Calculated properties

Within r2SCAN meta-GGA, Ru on Zn's site in Zn4SeS3 (P-43m) (an ordered alloy) (remark: this charge state isn't settled) is found to have a nearest-neighbour Ru–S distance, charge state 0 of 2.37 Å and an off-center displacement of Ru (charge state 0) of 0.10 Å.